First-principles data

Within DD-PBE0 on HSE06 geometries, Tl$_{\mathrm{Si}}$ in diamond cubic silicon (Fd-3m, cubic) (charge 0, spin 1/2, about C3v symmetry, nucleus: Si with 3 Si at 2.32 to 2.35 Å and 1 Tl at 2.53 Å, 4.14 Å from the atom with the most spin, mean of 3 alike) (remark: probably depends on the cell's size) is found to have a local spin population from Voronoi analysis of 0.022 electrons.
Within HSE06, Si$_{\mathrm{Hf}}$-O$_{\mathrm{i}}$ in baddeleyite-type hafnium oxide (charge -1, spin 1/2, about C1 symmetry, nucleus: Hf with 7 O at 2.04 to 2.27 Å, 2.14 Å from the atom with the most spin) (remark: this charge is never the stable one) is found to have a local spin population from Voronoi analysis of -0.007 electrons, a p-projected spin magnetization within the atom's PAW sphere of -0.001 electrons and an integrated d spin density inside the atomic PAW sphere of -0.006 electrons.
In$_{\mathrm{Si}}$ in 4H-silicon carbide (4H polytype, charge 0, spin 1/2, on the hexagonal site of Si, about C1 symmetry, nucleus: Si with 4 C at 1.86 to 1.89 Å, 5.01 Å from the atom with the most spin) was studied in PBEsol on HSE06 geometries, where its local spin population from Voronoi analysis equals 0.012 electrons.